Simulation summary

Crystal & Space group & Theory & Electronic density of states near the Fermi level (within about 0.4 eV) [states/eV per atom] \\
\hline
Nb2C & Pnma & r²SCAN & 0.374 \\